According to optB88-vdW//rev-vdW-DF2, the reaction CH3C(N)NC(CH2)CHO* + O* → CH3C(N)NC(CH2)CO* + OH* on Cu(111) (remark: not checked against measurements) has a ΔEr (each adsorbed species calculated separately) of -0.02 eV. According to r2SCAN+rVV10//rev-vdW-DF2, the step with initial state cyclo[C(C(C)(CH3))CHCHC(C)CHCH]* and final state cyclo[C(C(C)(CH3))CHCC(C)CHCH]* + H* on Ru (10-11) (remark: not checked against measurements) has a ΔEr (each adsorbed species calculated separately) of -0.04 eV. According to rev-vdW-DF2, the SiOCH3* → CH3O* + Si* step on the Si-terminated NbSi2(10-12) slab (remark: not checked against measurements) has a ΔEr (each adsorbed species calculated separately) of -0.10 eV. At the RPBE//rev-vdW-DF2 level, the dissociation step *CNC(CH2)NC → *CH2CNC + *CN on the (111) facet of Ni (remark: not checked against measurements) shows a ΔEr (each adsorbed species calculated separately) of 1.30 eV. At the HSE06-D3(BJ)//r2SCAN+rVV10 level, the reaction HfCl4 → HfCl3* + Cl* at a full inhibitor layer of 3-hexyne (bound by hexyne + H* → C6H11*; 2.5 per nm²) on amorphous HfO2 with 6.7 OH/nm² (surface cell area 1.19 nm²) (remark: not checked against measurements; includes a rearrangement of the surface; one patch of a glass that a learned potential made) shows an adsorbed-product state energy with respect to the isolated reactants of -1.35 eV. According to RPBE//rev-vdW-DF2, the reaction SiClCH2CHCH2* → CH2CHCH2* + SiCl* on Ni-terminated δ-Ni2Si(100) (axes b < a < c) (remark: not checked against measurements) has a ΔEr (each adsorbed species calculated separately) of -0.17 eV. According to rev-vdW-DF2, Rh(111): BHOC(CH3)(CHC(CH3)(O))* -> BOC(CH3)(CHC(CH3)(O))* + H* (remark: not checked against measurements) has a ΔEr (each adsorbed species calculated separately) of -0.24 eV. At the HSE06-D3(BJ)//r2SCAN+rVV10 level, the reaction [C4H12NSi]* + Ru(chd)(CO)3 → [C4H12NSi]Ru(chd)(CO)2* + CO (Ru(chd)(CO)3 = tricarbonyl(1,3-cyclohexadiene)ruthenium) at a full inhibitor layer of bis(dimethylamino)dimethylsilane (bound by SiMe2(NMe2)2 + H* → SiC4H12N* + C2H7N; 2.1 per nm²) on amorphous SiO2 with 4.1 OH/nm² (surface cell area 1.45 nm²) (remark: not checked against measurements; one patch of a glass that a learned potential made; the slab has a lower form) shows an adsorbed-product state energy with respect to the isolated reactants of 0.73 eV.